Formula	Method	Log10 of the forward rate constant in s⁻¹ (200 °C)	Log10 of the forward rate constant in s⁻¹ (300 °C)	Log10 of the forward rate constant in s⁻¹ (400 °C)	Log10 of the backward rate constant in s⁻¹ (300 °C, per site at unit coverages)	Log10 of the reaction probability per collision from the gas (300 °C)
AlH(CH3)Cl* → Al(CH3)Cl* + H* on Al/Ru-terminated RuAl(110)	harmonic transition-state theory on RPBE//rev-vdW-DF2	12.9	13.0	13.1	13.1	0.0